First-principles data

diamond cubic Si, B$_{Si}$–In$_{Si}$ pair, charge -1, spin 1/2, about C3v symmetry, nucleus: In with 1 B at 2.46 Å and 3 Si at 2.56 Å, part of the defect, 2.46 Å from the atom with the most spin | r²SCAN on HSE06 geometries | Voronoi spin population of the atom: 0.097 electrons